DFT results

Within PBEsol, Ag2BiGaS4 (I-4) (remark: doubtful: the cell is unstable against strain in DFT) is found to have an elastic constant C11 of 69.73 GPa, an elastic constant C12 of 55.68 GPa, an elastic constant C13 of 56.88 GPa, an elastic constant C33 of 77.09 GPa and an elastic constant C44 of -9.76 GPa. CrTaF6 (Fm-3m) was studied in PBEsol (remark: doubtful: the cell is unstable against strain in DFT), where its elastic constant C11 equals -76.52 GPa, its elastic constant C12 equals 85.70 GPa and its elastic constant C44 equals 3.93 GPa. L21 MnRh2Sb was studied in PBEsol (remark: doubtful: the cell is unstable against strain in DFT), where its elastic constant C11 equals 84.47 GPa, its elastic constant C12 equals 243.5 GPa and its elastic constant C44 equals 83.68 GPa. KFe2IO6 (R3) was studied in HISS (remark: doubtful: the cell is unstable against strain in DFT), where its elastic constant C11 equals 157.3 GPa, its elastic constant C12 equals 63.00 GPa, its elastic constant C13 equals 1.89 GPa, its elastic constant C33 equals 57.16 GPa and its elastic constant C44 equals -12.06 GPa.